Computed values

[DFT-r2SCAN] Cu2AuGe in Pnma: ε2 at 3 eV excluding the intraband (Drude) term = 12, ε2 at 5 eV excluding the intraband (Drude) term = 6.4
[DFT-r2SCAN] RbSeO3F in Pnma: ΔEf = -1.4 eV per atom
[DFT-r2SCAN] NiRu2Rh2 in C2/c: average Bader volume per Ni atom = 10.3 Å3, average Bader volume per Ru atom = 13.6 Å3, average Bader volume per Rh atom = 13.9 Å3
[r2SCAN+rVV10] C14H8O3 in C2/c: cell volume per atom = 9 A^3/atom